Computed values

crystal & space group & functional & DOS within ~0.2 eV of E$_F$ [states/eV per atom] \\
\hline
V$_2$MoPb & Ama2 & SCAN & 0.446 \\
Pd$_3$Se & Cmcm & vdW-DF2 & 0.402 \\